First-principles data

According to r2SCAN+rVV10, Ca3Bi4 (I-43d) has a cell volume per atom of 31.9 Å3/atom.